First-principles data

Calculations on an O atom (bonded to 1 In and 3 Zn at 1.89 to 2.12 Å) in amorphous In-Ga-Zn oxide (In:Ga:Zn = 5:1:6) (defect-free, quenched sample 7) with r2SCAN with semicore states (remark: such values missed their lab check; a learned potential made the glass) yield a nuclear quadrupole coupling constant C_Q of ¹⁷O of 3.16 MHz.

Calculations on an As atom (bonded to 3 H, and to Hf of the surface) of intact adsorbed AsH3 on F-terminated monoclinic HfO2(001) (7.6 bridging F/nm²) (at a coverage of 0.95/nm²) with HSE06 ΔSCF on r2SCAN+rVV10 geometries (remark: its lab check passed, but had no case like this; one of several forms of this termination; the surface is metastable, as it has a lower form; its calibration, in a metal, may not carry over) yield an As 3d5/2 BE (vs. E_vac of the adsorbate-free surface, one-point calibration to experiment) of 48.99 eV.

Calculations on Pt on Ag's site next to a vacancy of Ag in Ag in Fm-3m (in the lowest form on its migration path) with r2SCAN (remark: a rival form or path lies close; the same calculation in PBEsol missed its lab check) yield a V_rel of -8.5 Å³.

With optB88-vdW//rev-vdW-DF2, we obtain for cyclo-C(CH2CH3)(SiI3)CHCHCHCH adsorbed on the Co/Si-terminated CoSi2(110) surface (remark: the same calculation in rev-vdW-DF2 missed its lab check) a binding energy to the surface (negative if bound) of -1.34 eV and a reaction energy of formation from gaseous CH4, SiH4, HI and H2 of 3.56 eV.